Calculated properties

Calculations on a slab model of the antipolar orthorhombic Pbca Hf0.5Zr0.5O2 (001) surface (free-standing, 6 cation layers) (indexing cell: 10.0 × 5.2 × 5.1 Å, cation order: alternating Hf/Zr planes, biaxial strain: -1.5%, adsorbates: none) with LDA on r²SCAN+rVV10 geometries (remark: not checked against measurements) yield a γ_surf (mean of both faces, relative to the equally strained crystal) of 1.96 J/m2, a ΔE vs. unstrained bulk m-phase (P21/c) of 546.6 meV per cation, an energy of the equally strained parent crystal relative to the unstrained bulk monoclinic (P21/c) phase of 26.1 meV per cation and an absolute vacuum-level difference between the two surfaces of 0.00 eV.
Calculations on Co on Ga's site in wurtzite GaN in P63mc (net spin 5 μB at charge +1 and 4 μB at charge 0) with HISS (remark: such values missed their lab check) yield a vertical emission energy for radiative electron capture at charge state +1 of 3.58 eV and an optical ionization energy (vertical) for hole detrapping from charge +1 of 0.48 eV.
Calculations on In at the Σ11 symmetric tilt grain boundary of bcc Mo with boundary plane (332) and tilt axis [1-10] (Γ = 1/0.93 atoms/nm²) with DFT (PBEsol) (remark: only its sign in r2SCAN was checked against measurements) yield a Rice-Wang ΔW_sep per solute, no solute migration to a better surface site after cleavage (< 0 embrittling) of -1.14 eV.
With DFT (PBEsol), we obtain for the band of the Hf-N stretch of N bonded to two C and Hf (mixed with the skeletal bend at CH2 bonded to C and N; the 3rd highest in wavenumber of 3 such; one mode per cell) at the reacting site after the step O-H* + Hf(NEtMe)4 → O-Hf(NEtMe)3* + HNEtMe on Ge(100)-(2×1), with one OH and one H on each dimer, and every OH on the same side of the row (1.3 nm² cell) (remark: the product may have lower forms) a harmonic wavenumber of 385 cm-1.